DFT results

| Compound | Case | Functional | Remark | Mean ICOHP of the intact As–Ga back bonds before modification, for surface As bonded to 1 H of the added atoms [eV] | Bond-averaged ICOHP for intact back bonds from surface As with 1 added H to neighboring Ga, after modification [eV] |
|---|---|---|---|---|---|
| H-covered GaAs(110) at a coverage of 1.5 H atoms/nm², starting from the clean surface | 1.35 nm² slab cell | r2SCAN+rVV10 | from a provisional projection | -5.25 | -4.75 |